Simulation summary

C6Br6 (P21/c, monoclinic) | GW (G0W0@r2SCAN) | calculated energy gap 4.84 eV
PuAl3 (Pm-3m) | r2SCAN-L (remark: not the ground state) | ⟨v_F⟩ 2.013 10⁵ m/s
In5C3N (P63mc, hexagonal) | revTPSS (remark: doubtful: it includes the strain energy of another functional's geometry) | formation energy per atom 0.77 eV per atom
Tl2ZnSnSe4 (I-42m) | PBEsol | volume 26.1 Å^3/atom
In8Ge3 (C2/m), +3.6% biaxial strain in the (001) plane | PBEsol | mean in-plane stress (negative in compression) -0.682 GPa
GdCoGe3 (Pmn21, orthorhombic) | HSE06 | near-Fermi-level density of states (DOS, window half-width ≈ 0.2 eV) 0.174 states/eV per atom | spin polarisation in the vicinity of the Fermi level -4.89 % | highest spin magnetic moment among all atomic sites 7.090 μB | total-energy difference E − E_I4mm 45.25 meV/atom
MnAuF6 (R-3, rhombohedral) | TM | near-Fermi-level density of states (DOS, window half-width ≈ 0.2 eV) 0.512 states/eV per atom | spin polarisation in the vicinity of the Fermi level 99.98 % | highest spin magnetic moment among all atomic sites 2.752 μB
PoSe2 (C2/m, monoclinic) | mTASK (remark: doubtful) | harmonic average of the effective mass of holes over crystal directions 0.256 m₀
InNiGaF6 (P312, trigonal) | AM05 | net magnetization 0.22 Bohr magnetons per atom
C6H18N8O6Te2 (P-1, triclinic) | rVV10 | B_0 15 GPa
RbMgAuTe2 (I-4m2, tetragonal) | PBEsol | volume 30.0 Å^3/atom
In2B4PSb5 (Cm, monoclinic) | LDA | near-Fermi-level density of states (DOS, window half-width ≈ 0.4 eV) 0.153 states/eV per atom